DFT results

- reactant complex of the gas-phase protolysis NbH3Cp2 + HI → NbH2Cp2I + H2, total electron spin 0: ωB97X-D3(BJ) interatomic distance for the H-H bond made in the reaction 1.50 Å, MBO(H–H) for the bond made in the reaction 0.10